HSE06 on r2SCAN geometries gives a Ga atom (bonded to 4 O; 3.49 Å from the defect) at an O vacancy holding one H (charge -1; as H on metal; the missing O was bonded to 3 Ga; nearest metals Ga at 1.4 Å, Ga at 1.6 Å, Ga at 2.2 Å, Ga at 3.4 Å and Zn at 3.4 Å) in amorphous Ga-Zn mixed oxide with a molar Ga-to-Zn ratio of 2:1 (remark: such values missed their lab check; a learned potential made the glass; metals trap two of the electrons, and in HSE06 such forms are almost never as stable as charge +1; the sign means little, as η is near 1) a gallium-71 quadrupolar coupling C_Q of -27.5 MHz.

r2SCAN + Boltzmann transport with a constant mean free path gives tetragonal Ge2 Ru2 Sr1 [I4/mmm, no. 139] (relaxed using the r2SCAN functional) (remark: not checked against measurements) a transverse ordinary magnetoresistance Δρ/ρ_0 (three-axis mean, B × mean free path = 100 T·nm) of 1.2 %, a transverse ordinary magnetoresistance Δρ/ρ_0 (three-axis mean, B × mean free path = 1000 T·nm) of 36 %, an orbital Δρ/ρ (B ∥ I, three-axis average, Bℓ = 100 T nm) of 0.16 % and an orbital Δρ/ρ (B ∥ I, three-axis average, Bℓ = 1000 T nm) of 4.5 %.

HSE06 + Boltzmann transport with a constant relaxation time gives hexagonal Cu1 Lu1 Si1 [P6₃/mmc, no. 194] (relaxed using the r2SCAN functional) (remark: the same calculation in r2SCAN missed its lab check on Hall coefficients for a constant mean free path; the mean Hall coefficient's sign depends on the scattering that is assumed) an ordinary Hall coefficient R_0 at 295 K in a weak field parallel to a (negative for electron-like carriers) of 19.4 ×10⁻¹⁰ m³/C, a low-field ordinary R_H (295 K, H ∥ c) of 11.5 ×10⁻¹⁰ m³/C and an ordinary R_H at 295 K (low-field limit, directional average, negative if electron-like) of 16.8 ×10⁻¹⁰ m³/C.

transition-state theory on optB88-vdW//r2SCAN+rVV10 gives the reaction [C2H3O2]* + Hf(MeCp)2Me(OMe) → Me* + [C2H3O2]Hf(MeCp)2(OMe)* (Hf(MeCp)2Me(OMe) = methoxo(methyl)bis(methylcyclopentadienyl)hafnium) at a full inhibitor layer of acetic acid (bound by AcOH → C2H3O2* + ½ H2; 7.6 per nm²) on bare ruthenium(0001) (supercell area 1.57 nm², p_gas = 10 Pa) (remark: not checked against measurements; from a constrained structure, not a true saddle; the final products' energy is unknown; with estimated vibrations) a common logarithm of the net per-site reaction rate in s⁻¹ at 150 °C, competition from other reactions ignored of -50.1, a common logarithm of the net per-site reaction rate in s⁻¹ at 250 °C, competition from other reactions ignored of -41.4 and a common logarithm of the net per-site reaction rate in s⁻¹ at 350 °C, competition from other reactions ignored of -35.4.

HSE06 predicts that Na and Ga co-doped wurtzite ZnO (8.33% and 8.33% of cation sites, respectively) (zero stress, single Zn₄₀Na₄Ga₄O₄₈ SQS, monodomain state) (remark: the same calculation in r2SCAN+rVV10 missed its lab check) has a d33 of 11.2 pm/V, a d31 of -5.1 pm/V, a d15 of -9.9 pm/V and a d33,f of a substrate-clamped film along the c axis of 6.10 pm/V.

r2SCAN+rVV10//rev-vdW-DF2 predicts that CH₃CH(CH₃)NH on Si-terminated CoSi₂(111) (remark: the same calculation in rev-vdW-DF2 missed its lab check) has a formation energy (gas-phase references: CH₄, NH₃, H₂) of 0.94 eV.

r2SCAN+rVV10 predicts that isopropanol adsorbed on OH-terminated amorphous Al₂O₃ (7.2 OH nm⁻²) (slab cell with a surface area of 1.11 nm²) (remark: one patch of a glass that a learned potential made; the slab has a lower form) has a nearest-neighbour distance from the molecule's O to surface Al of 1.97 Å and a net Bader charge of the adsorbed molecule of 0.00 e.

ωB97M-V/SMD//B3LYP-D4 gives the aqueous cleavage of the Si-N bond of Si(OSi(OH)3)(OH)2-NHSiH3 (a cluster model of nitride with silica on it) by HF (3 additional explicit water molecules, 1 M etchant, associative mechanism) (remark: this method missed its lab check) an electronic energy of the pre-reaction complex with respect to the separated reactants of -54.2 kJ mol⁻¹, an electronic energy of TS1 (Si–F bond formation) relative to the isolated reactants of -41.0 kJ mol⁻¹, an electronic energy of the intermediate (IM, adduct) relative to the separated-reactant asymptote of -100.8 kJ mol⁻¹, a ΔE_elec of the Si–N bond-breaking transition state TS2 vs. separated reactants of -81.0 kJ mol⁻¹ and a relative electronic energy of the product complex (separated reactants set to zero) of -104.7 kJ mol⁻¹.